1. (103) orthorhombic CaPtSn2 surface [Immm]: r²SCAN surface energy σ 0.7 J m⁻²